DFT results

At the r²SCAN molecular dynamics level, one impact of a neutral 25 eV Ar atom on initially bare W(110), after adding 14.2 F per nm² (incident along the normal, aimed at a point 0.1 Å from the highest W atom, on a line that passes 1.27 Å from F 1.6 Å above the top and 1.48 Å from F 1.6 Å above the top, slab at 0 K) (remark: one trajectory, not a mean) shows a greatest depth of the Ar (below the host's highest atom, negative above it) of -1.75 Å, a closest approach of the projectile to any F atom of 1.75 Å, a closest approach of the projectile to any W atom of 1.83 Å, a greatest recoil energy of any of the slab's W atoms of 3.63 eV and a greatest recoil energy of any of the slab's F atoms of 5.07 eV.
At the r²SCAN molecular dynamics level, one impact of a neutral 35 eV Ar atom on bare Si(100), with buckled dimers (p(2×2)) (incident along the normal, aimed at a point 0.1 Å from the highest Si atom, on a line that passes 0.10 Å from Si at the top and 1.82 Å from Si 1.4 Å below the top, slab at 0 K) (remark: the slab is thin for this impact; one trajectory, not a mean) shows a greatest depth of the Ar (below the host's highest atom, negative above it) of 0.31 Å.